DFT results

| Crystal | Symmetry | Case | Theory | Remark | Result | measured |
|---|---|---|---|---|---|---|
| Fe4RuIrAl6 | I4/mmm, No. 139 | - | PBEsol | - | electronic density of states near the Fermi level (within about 0.4 eV) 0.873 states/eV per atom; near-E_F spin polarization -49.99 %; polycrystalline shear modulus in the Voigt-Reuss-Hill approximation 116.5 GPa; Hill Young's modulus E_H 292.0 GPa; highest phonon frequency at q = 0 for the cell used in the calculation 380.9 cm-1; highest spin moment of any atom 0.812 Bohr magnetons | - |
| AlRh | I41/amd | - | SG4 | - | mean atomic volume 14 Å³/atom | - |
| Si4GeSn3 | P2, No. 3 | [001] axis strained uniaxially by -1.2% | GFN1-xTB (tight binding) | without LO-TO splitting | highest Γ-point phonon frequency 457 cm-1 | - |
| AgZn2GaSe4 | I-42m, No. 121 | [110] axis strained uniaxially by -1.2% | PET-OMat-S+D3(BJ) (machine-learned potential) | without LO-TO splitting | highest Γ-point phonon frequency 250 cm-1 | - |
| ZnSiN2 | P3m1 | at 9 GPa | r2SCAN | - | volume change -4.220 % | - |
| GaNbO4 | F-43m, No. 216 | - | WC | - | compression modulus 87 GPa | - |
| NaBO2 | I-42d, No. 122 | - | PET-MAD-S 1.6 (machine-learned potential) | - | compression modulus 158 GPa | - |
| V4CrFe | P4/mmm | +2% biaxial strain in the (001) plane | PBEsol | - | lowest q = 0 optical phonon frequency ν_opt (minus sign if imaginary) 105.7 cm-1 | - |
| AlNi4Sb | F-43m, No. 216 | - | PET-OMat-S (machine-learned potential) | without LO-TO splitting | highest Γ-point phonon frequency 370 cm-1 | - |
| Mo2Sn3Ge | Fmm2, No. 42 | cell parameters taken from Mo2Sn3Pb | PET-OMat-S (machine-learned potential) | without LO-TO splitting | highest Γ-point phonon frequency 212 cm-1 | - |
| Cd5S3Te2 | I-4m2 | - | PET-OMAD-S+D3(BJ) (machine-learned potential) | - | lowest q = 0 optical phonon frequency ν_opt (minus sign if imaginary) 24.49 cm-1 | - |
| Li4CuNBrCl | Imm2 | - | MACE-MPA-0+D3(BJ) (machine-learned potential) | - | ΔE_f -1.1 eV/atom | - |
| Hf2RuPd | Fm-3m, No. 225 | - | PBEsol | - | electronic density of states near the Fermi level (within about 0.2 eV) 0.733 states/eV per atom; ⟨v_F⟩ 4.839 10⁵ m/s; polycrystalline shear modulus in the Voigt-Reuss-Hill approximation 39.20 GPa; Hill Young's modulus E_H 110.0 GPa; elastic constant C11 210.1 GPa; elastic constant C12 176.1 GPa | - |
| R-Nb2O5 | - | strained +5.4% in shear between [010] and [001] | B1WC | - | calculated band gap 3.6 eV | unstrained Nb2O5 (phase not stated): band gap = 3.4 eV (approximate) |
| In4AlGaAs4Sb2 | P1, No. 1 | - | PET-OMAD-S (machine-learned potential) | - | speed of sound (longitudinal, polycrystalline) 3.980 km s⁻¹; transverse wave speed c_T in a polycrystalline solid 2.155 km s⁻¹; θ_D^el 235.2 K | - |
| half-Heusler TiPtGe | F-43m | -1% uniaxial strain along [001] | SOGGA11 | - | lowest q = 0 optical phonon frequency ν_opt (minus sign if imaginary) 198.0 cm-1 | - |